Calculated properties

Calculations on In3Mg2Ni3 (P6_3/mcm) with r2SCAN yield an imaginary part of the interband dielectric function at 3 eV of 16 and an imaginary part of the interband dielectric function at 5 eV of 5.7.

With r2SCAN, we obtain for CuFe2Pt (P4/mmm) a Fermi-level DOS including spin-orbit effects of 0.54 per eV per atom and a cohesive energy including spin-orbit coupling of 4.72 eV per atom.